compound & symmetry & system & theory & remark & result \\
\hline
Al & Fm-3m & - & r2SCAN & not checked against measurements & area-normalized bulk ballistic conductance G_bal/A along [1-21] at 300 K 1.42 ×10¹⁵ S/m² \\
monoclinic HfO2 & P21/c & O-site C (C_O), O site type: 4 × Hf at mean 2.20 Å, spin polarization 1 μB at q = +1 and 0 μB at q = 0, metastable minimum used for q = +1 & HSE06 & one charge is never the lowest (negative U) & charge-state transition level (+/0) referenced to the VBM 2.84 eV; charge-state transition level (+/0) under the CBM 2.88 eV \\
PH3 on the mixed aluminum/rhodium-terminated RhAl (110) surface & - & - & optB88-vdW//rev-vdW-DF2 & the same calculation in rev-vdW-DF2 missed its lab check on binding energies & harmonic Gibbs free energy of adsorption at 10 Pa and 200 °C -0.36 eV; harmonic Gibbs free energy of adsorption at 10 Pa and 300 °C -0.14 eV; harmonic Gibbs free energy of adsorption at 10 Pa and 400 °C 0.09 eV \\
wurtzite GaN with 8.33% Sr and 8.33% Si on the cation sublattice & - & zero stress, one Ga40Sr4Si4N48 special quasirandom structure (SQS) & HSE06 & not checked against measurements & √(C_33^D/ρ) 7.62 km s⁻¹ \\
zinc-blende GaAs & F-43m & interstitial H, charge 0, spin 1/2, about C3v symmetry, nucleus: As with 4 Ga at 2.44 to 2.45 Å, 8.54 Å from the atom with the most spin, mean of 3 alike & DD-PBE0 on HSE06 geometries & this charge is never the stable one; the isotropic part lacks core polarization & isotropic hyperfine coupling to arsenic-75 53.0 MHz; ⁷⁵As anisotropic hyperfine constant b (A∥ = a + 2b) 2.83 MHz \\
ZrO2 on SiO2/Si(001) & - & Si atom (bonded to 4 O at 1.61 to 1.64 Å; 3.0 Å into the amorphous SiO2 from the Si/SiO2 interface at the channel's upper face) in a stack & r²SCAN ΔSCF on HSE06 geometries & atoms' shifts narrowly missed their lab check; one small model of the interface; the frozen core made Si's shifts 12% too large in test molecules; includes this model's interface dipole & Si 2p binding energy shift relative to the average inside the Si layer 4.04 eV \\
aqueous cleavage of the P-O bond of PO(OH)2-OSi(OH)3 (a cluster model of phosphosilicate glass) by HF with H3O⁺ & - & 1 M pre-complexed etchant, +3 explicit H2O, associative route & LC-ωPBE-D3(BJ)/SMD//B3LYP-D4 & this method missed its lab check & effective activation Gibbs energy at 25 °C (maximum rise above the lowest preceding minimum, reactants included) 101.1 kJ/mol; log10 of the Eyring rate constant per bond (s⁻¹) at 25 °C and 1 M preassociated etchant -4.9 \\
the gas-phase reaction Pb(OiPr)2 → PbH(OiPr) + Me2CO & - & - & PBE0-D3(BJ) & - & absolute wavenumber of the transition state's imaginary normal mode 563 1/cm; d_TS(C-H), breaking bond 1.782 Å; d_TS(Pb-O), breaking bond 2.358 Å; r‡(Pb···H), forming 1.938 Å \\
adatom of Ti on free-standing pentagonal monolayer PdSe2 & - & - & HSE06 & not checked against measurements & binding energy of the free neutral atom to the sheet (positive if bound) 4.34 eV \\
amorphous ternary oxide containing indium and zinc in a mole ratio of 1 to 1 & - & O atom (bonded to 2 In and 1 Zn; 3.77 Å from the defect) at an O vacancy (charge 0; the missing O was bonded to 4 In; nearest metals In at 1.9 Å, In at 2.1 Å, In at 2.2 Å, In at 2.4 Å and Zn at 3.5 Å) & LAK on r²SCAN geometries & such values missed their lab check; a learned potential made the glass; it may ionize in a larger cell & ¹⁷O quadrupolar coupling constant C_Q -3.23 MHz \\
clean Ru(0001) surface & - & surface Ru atom (bonded to 9 Ru, and to 2 O of the adsorbate; 0.1 Å above the adsorbate-free surface's top heavy atom; one of 2 alike) beside reacted O3 (split into 3 × O (on Ru)), surface coverage 0.99 nm⁻² & RPBE ΔSCF on r²SCAN+rVV10 geometries & other products may be lower & Ru 3d5/2 binding energy (referenced to the Fermi level, calibrated to one measured line) 280.24 eV; Ru 3d5/2 binding energy shift relative to the substrate peak 0.24 eV \\
D022 Ga3Hf & - & orientation-averaged, single crystal, diffuse surface scattering (p = 0) & r²SCAN with spin–orbit coupling + a Boltzmann size-effect model & not checked against measurements; its bulk resistivity comes from a calculation that missed its lab check & resistivity of a 5 nm wide square wire at 295 K 40.9 μΩ·cm; resistivity of a 10 nm wide square wire at 295 K 26.1 μΩ·cm; resistivity of a 20 nm wide square wire at 295 K 18.6 μΩ·cm; resistivity of a 50 nm wide square wire at 295 K 14.2 μΩ·cm \\